Simulation summary

The point defect Hf_Nb in L12 NbRu3 (1 of 8 replaced) was studied in r²SCAN+SOC (remark: doubtful: it includes the strain energy of another functional's geometry), where its ΔE_sub equals -0.22 eV. The point defect Sn_V in Sc3VO7 [C2221] (1 of 4 replaced) was studied in DFT (LDA) (remark: doubtful: it includes the strain energy of another functional's geometry), where its ΔE_sub equals 4.99 eV. Within hybrid DFT (HSE06), H substituting for O (next to 1 V) in ZrV2O7 [Pa-3] (1 in 28) is found to have a ΔE_sub of 3.67 eV. Within SOGGA, the point defect Sc_Y in Y3Ni2AuIn3 [P31m] (1 of 9 replaced) is found to have a ΔE_sub of 0.30 eV. Within optB88-vdW, the point defect Ga_Al in SrRhAl4Si2 [P4/mmm] (1 of 16 replaced) (remark: doubtful: it includes the strain energy of another functional's geometry) is found to have a ΔE_sub of 0.42 eV. The point defect In_W in D019 WIr3 (1 of 6 replaced) was studied in N12 (remark: doubtful: it includes the strain energy of another functional's geometry), where its ΔE_sub equals 0.89 eV. The point defect Y_Ba in Ruddlesden-Popper Ba2SnO4 (1 of 10 replaced) was studied in rev-vdW-DF2 (remark: doubtful: it includes the strain energy of another functional's geometry), where its ΔE_sub equals 0.12 eV. Within PET-OMat-S (machine-learned potential), the point defect Mn_Li in CsLiHgTe2 [I-4m2] (1 of 5 replaced) is found to have a ΔE_sub of 1.89 eV. Within r²SCAN+rVV10, the point defect Ni_Mg in MgVO3 [Cmcm] (1 of 6 replaced) is found to have a ΔE_sub of 4.16 eV. The point defect Mg_Sc in ScBiRu2O6 [R3] (1 of 4 replaced) was studied in DFT (r2SCAN), where its ΔE_sub equals 2.57 eV. Within r²SCAN+rVV10, the point defect Bi_Co in Co4B6O13 [I-43m] (1 of 8 replaced) (remark: not the ground state; doubtful: the run may have ended in a false, metastable or unconverged electronic or spin state) is found to have a ΔE_sub of 1.83 eV. Within MACE-MPA-0 (machine-learned potential), the point defect Ta_Y in Mg2Y [I41/amd] (1 of 8 replaced) is found to have a ΔE_sub of 1.73 eV.